First-principles data

FrSeF$_{6}$ in R$\bar{3}$m; r²SCAN shifted to the HSE06 gap; refractive index extrapolated to infinite wavelength 1.56; high-frequency dielectric constant 2.45; n at 589 nm 1.43; double refraction at long wavelengths 0.020; optical anisotropy Δn (589 nm) 0.122; direct absorption edge (α = 1 μm⁻¹) 1.91 eV
NaTl3MnCl6 in R-3c; r²SCAN+U+rVV10; avg. spin mag. moment per Mn (own + induced) 5 μ_B
Ba$_{2}$Au$_{2}$Al$_{6}$Ge$_{3}$ in I4mm; r2SCAN; ε$_{2}$^inter(0.5 eV) 32; ε$_{2}$^inter(0.75 eV) 27; ε$_{2}$^inter(1 eV) 25; ε$_{2}$^inter(1.25 eV) 19; ε$_{2}$^inter(1.5 eV) 17; ε$_{2}$^inter(2 eV) 17
KCdClF$_{2}$ in P4/mmm; r2SCAN; electron mass m* in the basal (ab) plane 0.47 m_0; electron effective mass along c 0.33 m_0
Sr$_{2}$BN$_{2}$Cl in Pnma; r2SCAN; DOS effective mass m$_{d}$* of the conduction band 0.43 m_0; effective density of states at the conduction band edge at 300 K 7.1e+18 cm^-3; spacing of the two lowest CBs 0.59 eV; hole effective mass 2.8 m_0; hole density-of-states effective mass 5.0 m_0; effective DOS N$_{v}$ (T = 300 K) 2.8e+20 cm^-3
Sr$_{5}$Pt$_{4}$ in Pnma; r2SCAN; number of electrons in occupied 5d states per Pt atom 9.5; Pt 5d-band center vs. E$_{F}$ (occupied states) -2.57 eV
C$_{25}$H$_{25}$BrO$_{5}$ in P1; r²SCAN+rVV10; elastic constant C$_{11}$ 13.8 GPa; elastic constant C$_{12}$ 6.9 GPa; elastic constant C$_{13}$ 7.4 GPa; elastic constant C$_{22}$ 28.3 GPa; elastic constant C$_{23}$ 8.2 GPa; elastic constant C$_{33}$ 14.2 GPa
HfNiRhAl in F-43m; r2SCAN; real part of the dielectric constant at a wavelength of 633 nm 3.2; imaginary part of the dielectric function at 633 nm 11
YAu$_{2}$Sb in R3m; r2SCAN; reflectance at 450 nm 49 %; reflectance at 550 nm 55 %; reflectance at 633 nm 53 %; reflectance at 650 nm 53 %
Sr$_{2}$La$_{2}$MgMnO$_{8}$ in Pmm2; r²SCAN+U shifted to the HSE06 gap; refractive index along the a axis at 589 nm 2.09; refractive index n$_{b}$ at 589 nm 2.09; index of refraction along c at a wavelength of 589 nm 2.16
CaPd(PO$_{4}$)$_{2}$ in P$\bar{3}$; r2SCAN; bulk modulus B$_{0}$ 72 GPa
Ge3As2Te6 in R-3m; r²SCAN+rVV10; VB1–VB2 splitting 0.28 eV